crystal; method; ΔE vs. initial structure [eV]
GaN: GaN with 1 Mg, 2 O and 1 H added, and 1 N removed, in charge state −2, structure bc24a8; PBEsol; -1.78
Si: the Si(001) surface with 1 Ge, 4 O and 1 H added, and 1 Si removed, structure e1574b; PBEsol; -5.27
TiN: the TiN(001) surface with 1 N and 4 O added, structure 01b18d; PBEsol; 1.47
(100)-oriented copper surface with 2 Cu and 1 Si introduced (structure no. 876147); PBEsol; -0.74
InP: the InP(110) surface with 1 Cl, 1 S and 2 H added, structure 92be85; PBEsol; -0.47
Ru: the Ru(0001) surface with 1 Cu, 1 O and 1 H added, structure c6e89b; PBEsol; -1.66
GaAs: GaAs with 1 B and 2 H added, and 1 Ga removed, in charge state −2, structure c2825b; PBEsol; 0.23
SiO2: α-quartz with 2 C, 1 O and 2 H added, structure edc1cc; r²SCAN; -0.50
HfO2: the (−111) surface of monoclinic HfO2 with 1 N and 3 H added, and 2 O removed, structure fdd1df; PBEsol; -1.45
SiC: 4H-SiC with 3 C and 1 O added, and 2 Si removed, structure 8b4dd2; PBEsol; -5.60
WS2: monolayer WS2 with 4 O added and 1 S removed, structure 87910e; r²SCAN; -5.79
ZrO2: monoclinic ZrO2 with 2 Al and 1 O added, and 2 Zr removed, in charge state −1, structure 028a07; PBEsol; -0.47